First-principles data

gas-phase silylation TS for AlF3 + SiH2Cl2 → Al(SiHCl2)F2 + HF, on the singlet surface by ωB97X-D3(BJ) → interatomic distance R(Al-F) of the cleaving bond 1.93 Å, Mayer bond order of the scissile aluminum–fluorine bond 0.48, interatomic distance R(H-Si) of the cleaving bond 2.15 Å, Mayer bond order of the scissile hydrogen–silicon bond 0.26, incipient Al–Si bond distance 2.53 Å, MBO(Al···Si) for the bond being formed 0.54
intermediate in the gas-phase ligand-exchange reaction MoO2F2 + Al(CH3)2Cl → MoO2ClF + Al(CH3)2F, spin multiplicity 1, containing both the breaking and the forming bonds by ωB97X-D3(BJ) → separation of the aluminum and fluorine atoms between which the reaction forms a bond 1.80 Å, MBO of the Al–F bond that forms in the reaction 0.58
product complex (PC) for the ligand exchange AlF3(g) + BCl3(g) → AlClF2(g) + BCl2F(g), spin singlet by ωB97X-D3(BJ) → aluminum–fluorine distance for the bond that the reaction cleaves 3.51 Å, Al-F Mayer bond order (bond broken by the reaction) 0.00, boron–chlorine distance for the bond that the reaction cleaves 4.13 Å, B-Cl Mayer bond order (bond broken by the reaction) 0.00, separation of the aluminum and chlorine atoms between which the reaction forms a bond 2.07 Å, MBO of the Al–Cl bond that forms in the reaction 1.26
intermediate in the gas-phase ligand-exchange reaction MoF6 + AlI3 → MoF5I + AlFI2, spin multiplicity 1, containing both the breaking and the forming bonds by ωB97X-D3(BJ) → separation of the aluminum and fluorine atoms between which the reaction forms a bond 1.76 Å, MBO of the Al–F bond that forms in the reaction 0.68